With rev-vdW-DF2, we obtain for the reaction Ni(tmeda)Cl* + AlH(CH3)2Cl* → Ni(tmeda)(CH3)Cl* + AlH(CH3)Cl* on Al-terminated Ni2Al3(10-11) (tmeda: tetramethylethylenediamine) (remark: the barrier may be far too high, as the path may not begin at the reactant's lowest pose) a transition-state Al–C bond length for the bond being broken of 3.49 angstrom, a Ni···C distance in the TS geometry (bond making) of 3.28 angstrom, a modulus of the imaginary harmonic frequency of the transition structure on a rigid slab of 77 cm^-1, a net adsorbate charge at the transition state from Bader analysis of -3.57 e and a ZPVE correction to the forward barrier height of -0.08 eV.

Calculations on the reaction Al(CH3CH(CH2)CH3)3* → Al(CH3CH(CH2)CH3)2* + CH3CH(CH2)CH3* on Al-terminated θ-CuAl2(001) precovered with 2.7 (Cp) per nm² (supercell area of 1.83 nm²) with rev-vdW-DF2 (remark: the barrier may be too high, as the path starts above the reactants' lowest state; a lower path, on which other bonds change too, may exist) yield a transition-state Al–C bond length for the bond being broken of 2.54 angstrom, a modulus of the imaginary harmonic frequency of the transition structure on a rigid slab of 348 cm^-1, a net adsorbate charge at the transition state from Bader analysis of 0.19 e and a ZPVE correction to the forward barrier height of -0.01 eV.

Calculations on the reaction Al(CH3CH(CH2)CH3)(Me-amd)* → Al(Me-amd)* + CH3CH(CH2)CH3* on Al-terminated NiAl(100) (Me-amd: N,N'-dimethylacetamidinate) with rev-vdW-DF2 yield a transition-state Al–C bond length for the bond being broken of 2.40 angstrom, a modulus of the imaginary harmonic frequency of the transition structure on a rigid slab of 491 cm^-1 and a ZPVE correction to the forward barrier height of -0.05 eV.

With rev-vdW-DF2, we obtain for the step Al(CH₃)₂Cl₂* + ZrCl₃* → Zr(CH₃)Cl₃* + Al(CH₃)Cl₂* on ZrAl₃(110) (D0_23 structure, Al-terminated) (remark: the saddle is only one stage's, and another may be higher; DFT didn't follow the whole path) a transition-state Al–C bond length for the bond being broken of 3.38 angstrom, a C···Zr distance in the TS geometry (bond making) of 2.48 angstrom, a modulus of the imaginary harmonic frequency of the transition structure on a rigid slab of 26 cm^-1, a net adsorbate charge at the transition state from Bader analysis of -1.58 e and a ZPVE correction to the forward barrier height of -0.01 eV.

Calculations on the reaction Al(hfac)(CH3)2* → Al(hfac)(CH3)* + CH3* on Al/Cu-terminated η2-CuAl(001) (axes b < c < a) (hfac: hexafluoroacetylacetonate) with rev-vdW-DF2 yield a transition-state Al–C bond length for the bond being broken of 2.48 angstrom, a modulus of the imaginary harmonic frequency of the transition structure on a rigid slab of 100 cm^-1, a net adsorbate charge at the transition state from Bader analysis of -1.90 e and a ZPVE correction to the forward barrier height of -0.02 eV.

With rev-vdW-DF2, we obtain for the dissociation of adsorbed Al(CH₃)₃ into adsorbed Al(CH₃)₂ and CH₃ on the Al/Co-terminated CoAl(110) surface bearing 6.6 Cl atoms per nm² (supercell area of 0.91 nm²) (remark: the saddle has no imaginary mode on a rigid slab; the layer rearranges into a higher form than its reference, and a lower one may exist; DFT didn't follow the whole path) a transition-state Al–C bond length for the bond being broken of 2.33 angstrom, a net adsorbate charge at the transition state from Bader analysis of 0.18 e and a ZPVE correction to the forward barrier height of 0.04 eV.

Calculations on the fragmentation of surface-bound AlCp(N(CH₃)₂)2 into Al(N(CH₃)₂)2 and cyclopentadienyl adsorbates on the aluminum/ruthenium-terminated (110) facet of RuAl with rev-vdW-DF2 yield a transition-state Al–C bond length for the bond being broken of 2.85 angstrom, a modulus of the imaginary harmonic frequency of the transition structure on a rigid slab of 166 cm^-1, a net adsorbate charge at the transition state from Bader analysis of -0.26 e and a ZPVE correction to the forward barrier height of -0.07 eV.

Calculations on the elementary step Al(CH₃)₂Cl* → Al(CH₃)Cl* + CH₃* over the Al termination of Al₃Ta(110) in the presence of preadsorbed fluorine (15.1 atoms/nm²) (supercell area of 1.4 nm²) with rev-vdW-DF2 (remark: the layer has a lower arrangement that the search missed; the saddle has no imaginary mode on a rigid slab; the surface itself rearranges; counts from the reactant's rearranged layer; the search may have missed a lower arrangement of the layer; may include a further rebuilding of the surface) yield a transition-state Al–C bond length for the bond being broken of 2.28 angstrom, a net adsorbate charge at the transition state from Bader analysis of 0.17 e and a ZPVE correction to the forward barrier height of 0.01 eV.